First-principles data

[SG4] Sr₄Mg₃, slab model of the (110) surface, t ≈ 9 Å, outermost Mg atoms replaced with Zn: WF = 2.5 eV
[PBEsol] FeAuSb₄ (P2₁/c), (001) surface plane, d_slab = 12.9 Å: WF = 4.2 eV
[r2SCAN] Ba2InO4 (I4/mmm), (001) surface, 13.2 Å film: WF = 4.2 eV
[WC] ordered Mg₂.₅Zn₀.₅Cu₂ (P4/mmm), (101) surface plane, d_slab = 9.2 Å: WF = 3.3 eV
[HSEsol] CoNi₂Se₄ (C2/m), (001) surface plane, d_slab = 5.3 Å: WF = 5.5 eV
[HSEsol] La₆RhCo₂ (P-31m), (11-20) surface plane, d_slab = 13.9 Å: WF = 2.7 eV
[r2SCAN+SOC] LaPdCuSn₂ (P2₁/m), (010) surface plane, d_slab = 11.1 Å: WF = 4.0 eV
[HSE06] Ti₃MoRh₂ (P4/mmm), (110) surface plane, d_slab = 6.6 Å: WF = 4.4 eV
[r2SCAN] NpAsTe (P4/nmm), (100) surface plane, d_slab = 4.1 Å: WF = 5.3 eV
[r2SCAN] YVGe (P4/nmm), (100) surface plane, d_slab = 9.6 Å (remark: doubtful): WF = 3.6 eV
[HLE17] Au₂GeBi₂ (P-1), (100) surface plane, d_slab = 7.9 Å: WF = 4.8 eV
[HSE06] CaRhN (P4/mmm), (110) surface plane, d_slab = 7.5 Å (remark: doubtful): WF = 3.6 eV
[N12] AgSn (I4/m), (101) surface plane, d_slab = 8.9 Å: WF = 3.9 eV
[r2SCAN+SOC] LaYAgZn (P4mm), (110) surface plane, d_slab = 10.2 Å: WF = 3.2 eV
[HSE06] TaRu₅Si₄, slab model of the (101) surface, thickness t ≈ 9 Å (ordered-cell indices), Co substitution at the outermost Ru sites (remark: doubtful): WF = 4.8 eV
[PBEsol] Mg6PtAg2 (P-3m1), (10-10) surface, 12.2 Å film: WF = 3.8 eV